crystal	case	functional	nearest-neighbour S–Co spacing (minimum) [Å]	nearest-neighbour S–Si spacing (minimum) [Å]	Bader partial charge on the S solute [e]	grain boundary expansion relative to the clean boundary, measured along the boundary normal [Å]
S substituting for Co at the Σ3 (112)[1-10] symmetric tilt grain boundary in fluorite CoSi2	solute coverage 0.96 atoms/nm²	r2SCAN meta-GGA	2.22	2.40	-1.32	0.07